We ran r2SCAN on La₂Pt₄GaSb₃ in P-4m2 and found that its DOS at the Fermi level is 0.37 per eV per atom. When Sr₃Ca₃Pd₄ in Amm2 is calculated with r2SCAN, the DOS at the Fermi level is 0.26 per eV per atom. When Hf3V8Sn in P3m1 is calculated with r2SCAN, the DOS at the Fermi level is 1.02 per eV per atom. When Fe₃Pd₁₂Au in P4/mmm is calculated with r2SCAN, the DOS at the Fermi level is 0.65 per eV per atom. When CaScMg6 in P-6m2 is calculated with r2SCAN, the DOS at the Fermi level is 0.71 per eV per atom. When Ba3ScTi2O8 in P-3m1 is calculated with r2SCAN+U, the DOS at the Fermi level is 0.23 per eV per atom. When Ag₂AuSn in I-4m2 is calculated with r2SCAN, the DOS at the Fermi level is 0.20 per eV per atom. We ran r2SCAN on Sr₅Rh₂Bi in I4/mcm and found that its DOS at the Fermi level is 0.49 per eV per atom.